First-principles data

r²SCAN run on ZrMo (P4/nmm) finished: resistivity times mean free path, ρλ (along c) = 13.61 10⁻¹⁶ Ω m²
r²SCAN run on Ta2Nb3Ge (R-3m) finished: resistivity times mean free path, ρλ (along c) = 12.66 10⁻¹⁶ Ω m²
r²SCAN run on Sc3AsS2 (P-3m1) finished: resistivity times mean free path, ρλ (along c) = 16.20 10⁻¹⁶ Ω m²
r²SCAN run on ordered Mg0.5Cd0.5 (P4/mmm) finished: resistivity times mean free path, ρλ (along c) = 8.146 10⁻¹⁶ Ω m²